L10 FeNi(110) surface (P4/mmm), thickness t = 3.5 Å | DFT-PBEsol | mean nearest-neighbour (NN) spacing: 2.401 Å | vertical distance between the film's topmost and bottommost nuclei: 1.718 Å | min. internuclear distance: 2.379 Å
SnGeSe2 (P21/m), sheet, 1 layer | rev-vdW-DF2 | mean nearest-neighbour (NN) spacing: 2.622 Å | z_max − z_min of the atomic positions: 2.699 Å | a-axis lattice constant: 4.090 Å | unit-cell parameter b: 4.387 Å
PtNi4 (C2/m), (100) surface, 7.2 Å film | DFT-PBEsol | mean nearest-neighbour (NN) spacing: 2.410 Å | vertical distance between the film's topmost and bottommost nuclei: 6.080 Å | min. internuclear distance: 2.364 Å
ZrTi2N3(010) surface (Immm), thickness t = 8.7 Å | DFT-PBEsol | mean nearest-neighbour (NN) spacing: 2.080 Å | vertical distance between the film's topmost and bottommost nuclei: 6.584 Å | min. internuclear distance: 2.015 Å
YScInN3(010) surface (Imm2), thickness t = 7.1 Å | DFT-PBE | mean nearest-neighbour (NN) spacing: 2.295 Å | vertical distance between the film's topmost and bottommost nuclei: 4.722 Å | min. internuclear distance: 2.228 Å
TaNbW2O8 (Cmm2), (010) surface, 3.5 Å film | DFT-PBEsol | mean nearest-neighbour (NN) spacing: 1.947 Å | vertical distance between the film's topmost and bottommost nuclei: 2.617 Å | min. internuclear distance: 1.894 Å
BaAl4(100) surface (I4/mmm), thickness t = 6.8 Å | DFT-PBEsol | mean nearest-neighbour (NN) spacing: 2.844 Å | vertical distance between the film's topmost and bottommost nuclei: 4.793 Å | min. internuclear distance: 2.655 Å
rutile HfO2 (P42/mnm), (001) surface, 14.6 Å film | DFT-PBE | mean nearest-neighbour (NN) spacing: 2.030 Å | vertical distance between the film's topmost and bottommost nuclei: 12.97 Å | min. internuclear distance: 1.942 Å
MgSiO3, (100)-oriented slab, ~10 Å thick, indexed on the ordered crystal's axes, outermost Si replaced by Sn | DFT-PBEsol | mean nearest-neighbour (NN) spacing: 1.863 Å | z_max − z_min of the atomic positions: 9.881 Å | first-neighbor distance from a substitutional site to the film's host atoms: 1.924 Å
CuAuSn(001) surface (I4/mmm), thickness t = 19.4 Å | DFT-PBE | mean nearest-neighbour (NN) spacing: 2.743 Å | vertical distance between the film's topmost and bottommost nuclei: 17.13 Å | min. internuclear distance: 2.683 Å
ScInAlN3 (P3m1), (11-20) surface, 4.7 Å film | DFT-PBEsol | mean nearest-neighbour (NN) spacing: 2.088 Å | vertical distance between the film's topmost and bottommost nuclei: 3.421 Å | min. internuclear distance: 1.952 Å
tetragonal SrSi2(110) surface, thickness t = 4.7 Å | DFT-r2SCAN | mean nearest-neighbour (NN) spacing: 2.609 Å | vertical distance between the film's topmost and bottommost nuclei: 3.383 Å | min. internuclear distance: 2.295 Å